MACE-MPA-0 (machine-learned potential) gives rhombohedral CuRu2LiO6 [R32] a Hill-averaged shear modulus GH of 54.68 GPa, a VRH Young's modulus of 149.0 GPa, an elastic stiffness constant C11 of 299.0 GPa, an elastic stiffness constant C12 of 174.2 GPa, an elastic stiffness constant C13 of 142.3 GPa and an elastic stiffness constant C33 of 187.5 GPa. PBEsol predicts that V2FeAu [P4/mmm] has a V/N of 13.4 Å³/atom.